Computed values

WPt₆Au (space group P4/mmm) | r2SCAN meta-GGA | ⟨q_Bader⟩(W) 1.50 e | ⟨q_Bader⟩(Pt) -0.24 e | ⟨q_Bader⟩(Au) -0.03 e